Calculated properties

Task: estimate the HSE06 on r²SCAN geometries result for an O atom (bonded to 1 In, 1 Ga and 2 Zn; 2.94 Å from the defect) at an O vacancy (charge 0; the missing O was bonded to 1 In, 1 Ga and 2 Zn; nearest metals Ga at 1.5 Å, In at 1.9 Å, Zn at 2.4 Å, Zn at 2.5 Å and Zn at 3.6 Å) in amorphous InGaZnO4 of low density (5.24 g/cm³) (remark: such values missed their lab check; a learned potential made the glass).
Answer: ¹⁷O quadrupole coupling constant (C_Q) 3.33 MHz